Q: What does DFT-r2SCAN give for a substitutional arsenic impurity at the tellurium site (As_Te) (next to 4 Cd) in tetragonal BeCd4Te5 in I-4 (1 in 20)?
A: The substitution energy is 1.57 eV.

Task: estimate the DFT-r2SCAN result for a substitutional lead impurity at the antimony site (Pb_Sb) in cubic PdSbF6 in Fm-3m (1 in 4) (remark: doubtful).
Answer: substitution energy -0.20 eV

Task: estimate the DFT-r2SCAN result for a substitutional yttrium impurity at the barium site (Y_Ba) in tetragonal BaTeSe2 in P4mm (1 in 8).
Answer: substitution energy 1.05 eV

Task: estimate the r2SCAN+D3(BJ)-ATM result for a substitutional selenium impurity at the iodine site (Se_I) in monoclinic H6AlO4I in C2/c (1 in 4) (remark: doubtful: it includes the strain energy of another functional's geometry).
Answer: substitution energy 2.46 eV

Q: What does DFT-r2SCAN give for a substitutional manganese impurity at the rhodium site (Mn_Rh) in L12 TaRh3 (1 in 24)?
A: The substitution energy is 0.47 eV.

Q: What does DFT-PBEsol give for a substitutional lithium impurity at the zinc site (Li_Zn) (next to 1 S and 3 Se) in monoclinic ordered Mg0.5Zn0.5S0.5Se0.5 in Cm (1 in 8)?
A: The substitution energy is 0.48 eV.

Q: What does rVV10 give for a substitutional selenium impurity at the sulfur site (Se_S) (3-fold site) in trigonal Bi4As2S3 in P-3m1 (1 in 12)?
A: The substitution energy is 0.12 eV.

Q: What does PET-OMat-S+D3(BJ) (machine-learned potential) give for a substitutional bismuth impurity at the tin site (Bi_Sn) (next to 3 S and 3 Se) in trigonal Sn2GeS2Se4 in P3m1 (1 in 8)?
A: The substitution energy is 1.07 eV.

Task: estimate the DFT-r2SCAN result for a substitutional tungsten impurity at the titanium site (W_Ti) in Ti2ZnN MAX phase (1 in 16).
Answer: substitution energy 2.06 eV

Q: What does DFT-r2SCAN give for a substitutional antimony impurity at the calcium site (Sb_Ca) in davemaoite (calcium metasilicate) in Pm-3m (1 in 8) (remark: doubtful: the cell's symmetry or starting geometry may have kept it from a lower structure)?
A: The substitution energy is 9.89 eV.

Q: What does DFT-r2SCAN give for Cd substituting for Zn in Sc4AgZn in P4/mmm (1 in 4)?
A: The substitution energy is 0.31 eV.

Q: What does DFT-r2SCAN give for a substitutional iron impurity at the molybdenum site (Fe_Mo) in trigonal MoN (molybdenum mononitride) in P3m1 (1 in 18)?
A: The substitution energy is -0.04 eV.